Computed values

cubic ZrN by r²SCAN → weighted surface energy γ̄ (Wulff shape) 1.624 J/m^2, area fraction of the dominant facet family in the Wulff shape 93 %, flatness of the minimum-surface-energy crystal shape 1, crystal elongation from the Wulff construction 1, Wulff shape sphericity Ψ 0.82, E_form (5 nm NP) -1.759 eV per atom